| compound | system | method | remark | result |
|---|---|---|---|---|
| Si dangling bond back-bonded to three O atoms near the interface of SiO2 on Si0.75Ge0.25(110) strained to Si | 4.3 Å into the amorphous SiO2 from interface 2, total charge 0, reaction: Si-H + H′2 → Si-H′ + HH′ | r2SCAN + harmonic transition-state theory | one path at one site in one model; only H's modes are counted; no tunnelling; the same calculation in HSE06 missed its lab check | KIE (k_H/k_D) of the forward reaction at 125 °C 1.7; KIE (k_H/k_D) of the forward reaction at 400 °C 1.9; reverse H/D kinetic isotope effect at 125 °C 1.8; reverse H/D kinetic isotope effect at 400 °C 1.9 |
| an O vacancy near the interface of amorphous Hf0.5Zr0.5O2 on amorphous SiO2 | 1.9 Å into the amorphous Hf0.5Zr0.5O2 from interface 1, total charge +1, reaction: H in the O vacancy → the vacancy + H on a nearby anion | r2SCAN + harmonic transition-state theory | one path at one site in one model; only H's modes are counted; no tunnelling; not checked against measurements | KIE (k_H/k_D) of the forward reaction at 125 °C 1.8; KIE (k_H/k_D) of the forward reaction at 400 °C 1.6 |
| O vacancy near the Al2O3/In-terminated InP(001) interface | 0.1 Å into the amorphous Al2O3 from interface 1, the upper cation-terminated (001) face of InP against Al2O3, total charge 0, reaction: the O vacancy + H2 → 2 H on its cations | r2SCAN + harmonic transition-state theory | one path at one site in one model; only H's modes are counted; no tunnelling; not checked against measurements | KIE (k_H/k_D) of the forward reaction at 125 °C 3.4; KIE (k_H/k_D) of the forward reaction at 400 °C 2.5 |
| Si dangling bond backed by two Si and one Ge near the SiO2/Si0.5Ge0.5(001) interface, with the Si0.5Ge0.5 strained to Si | 0.8 Å into the Si0.5Ge0.5 from interface 2, total charge +1, reaction: Si-H + H in a bond of the channel → bare Si + H2 | r2SCAN + harmonic transition-state theory | one path at one site in one model; the reactants have a lower arrangement; only H's modes are counted; no tunnelling; the same calculation in HSE06 missed its lab check | KIE (k_H/k_D) of the forward reaction at 125 °C 2.0; KIE (k_H/k_D) of the forward reaction at 400 °C 1.7 |
| ordinary O atom close to the interface between amorphous SiO2 and the underlying β-Ga2O3(-201) | 5.7 Å into the amorphous SiO2 from interface 1, total charge +1, reaction: O-H → H on another O, sought towards the channel's middle | r2SCAN + harmonic transition-state theory | one path at one site in one model; only H's modes are counted; no tunnelling; not checked against measurements | KIE (k_H/k_D) of the forward reaction at 125 °C 3.4; KIE (k_H/k_D) of the forward reaction at 400 °C 2.2; reverse H/D kinetic isotope effect at 125 °C 3.5; reverse H/D kinetic isotope effect at 400 °C 2.3 |
| regular network Si-O bond near the interface of a-SiO2 with an a-Al2O3 overlayer | 0.4 Å into the amorphous Al2O3 from interface 1, total charge 0, reaction: Si-O + HF → Si-F + H-O | r2SCAN + harmonic transition-state theory | one path at one site in one model; an end point may not be fully relaxed; only H's modes are counted, with one too many at the saddle; no tunnelling; not checked against measurements | KIE (k_H/k_D) of the forward reaction at 125 °C 0.8; KIE (k_H/k_D) of the forward reaction at 400 °C 0.9; reverse H/D kinetic isotope effect at 125 °C 1.0; reverse H/D kinetic isotope effect at 400 °C 1.0 |
| an O vacancy near the interface of HfSiO4 on Si(001) | 0.9 Å into the amorphous HfSiO4 from interface 1, the upper (001) face of Si against HfSiO4, total charge 0, reaction: Si-Si + H2 → Si-H + H-Si | r2SCAN + harmonic transition-state theory | one path at one site in one model; only H's modes are counted; no tunnelling; not checked against measurements | KIE (k_H/k_D) of the forward reaction at 125 °C 2.4; KIE (k_H/k_D) of the forward reaction at 400 °C 2.2; reverse H/D kinetic isotope effect at 125 °C 3.0; reverse H/D kinetic isotope effect at 400 °C 2.1 |
| O vacancy near the interface of SiO2 on both polar faces of 4H-SiC | 3.1 Å into the amorphous SiO2 from interface 1, the Si face, (0001), of 4H-SiC against SiO2, total charge 0, reaction: Si-Si + NH3 → Si-NH2 + H-Si | r2SCAN + harmonic transition-state theory | one path at one site in one model; the bonds that change differ from those named; an end point may not be fully relaxed; the reactants have a lower arrangement; only H's modes are counted, with one too many at the saddle; no tunnelling; not checked against measurements | KIE (k_H/k_D) of the forward reaction at 125 °C 1.5; KIE (k_H/k_D) of the forward reaction at 400 °C 1.2 |
| an O vacancy near the interface of HfO2 on GaN(0001) | 4.8 Å into the amorphous HfO2 from interface 1, the Ga face, (0001), of GaN against HfO2, total charge +1, reaction: H in the O vacancy → the vacancy + H on a nearby anion | r2SCAN + harmonic transition-state theory | one path at one site in one model; a higher saddle may be missing; only H's modes are counted; no tunnelling; not checked against measurements | KIE (k_H/k_D) of the forward reaction at 125 °C 0.8; KIE (k_H/k_D) of the forward reaction at 400 °C 1.0; reverse H/D kinetic isotope effect at 125 °C 1.8; reverse H/D kinetic isotope effect at 400 °C 1.6 |
| normal Ga-O bond in the near-interface region of SiO2 on the polar faces of GaN | 0.0 Å into the GaN from interface 1, the Ga face, (0001), of GaN against SiO2, total charge 0, reaction: among the atoms of Ga-O + HF, a step that breaks Ga-O, Ga-F and O-H and forms Ga-F, Ga-O and O-H | r2SCAN + harmonic transition-state theory | one path at one site in one model; a more direct path may be much lower; may include a change elsewhere in the stack; only H's modes are counted, with one too many at the saddle; no tunnelling; not checked against measurements | KIE (k_H/k_D) of the forward reaction at 125 °C 1.2; KIE (k_H/k_D) of the forward reaction at 400 °C 1.1; reverse H/D kinetic isotope effect at 125 °C 1.3; reverse H/D kinetic isotope effect at 400 °C 1.2 |